Computed values

Crystal; Symmetry; Functional; Remark; Result
PbCaK2O4; P2/m; mBJ; -; hole mass (harmonic mean over directions) 2.843 m_e
As3PTe6; Cm; r2SCAN+D3(BJ); doubtful; hole mass (harmonic mean over directions) 0.160 m_e
HfSi2GeO8; Cmm2; DFT (PBEsol); -; "hole mass (harmonic mean over directions) 1.706 m_e; shear modulus (Hill average) 143.9 GPa; Young's modulus (Hill average) 361.7 GPa; Poisson's ratio (Hill average) 0.257; longitudinal speed of sound in a polycrystal 8.269 km/s"
Al4P2AsSb; Pmm2; DFT (PBEsol); -; "hole mass (harmonic mean over directions) 0.360 m_e; shear modulus (Hill average) 38.90 GPa; Young's modulus (Hill average) 99.09 GPa; Poisson's ratio (Hill average) 0.274; Vickers hardness (empirical estimate) 5.874 GPa"